First-principles data

| crystal | space group | system | theory | remark | result |
|---|---|---|---|---|---|
| (112̄2) Pd₇B₃ surface | P6₃mc | - | RPBE | - | surface energy σ 1.22 J m-2 |
| Zn₂GeSiP₄ | I4̄ | - | HSE | - | theoretical lowest direct bandgap 2.07 eV; theoretical band gap with SOC 1.87 eV |
| (010) BaBeSiO₄ surface | Cm | - | band alignment (HSE06, as a correction to r2SCAN) | - | HSE06 CBO vs. InP 2.14 eV; HSE06 valence band offset (hole barrier) from InP 2.83 eV; lower of the electron and hole barriers from InP (HSE06, most stable facet) 2.14 eV |
| Pb5Bi3 | Amm2 | (104) surface | r2SCAN+rVV10 | perhaps lowered by a distortion | surface energy σ 0.46 J m-2 |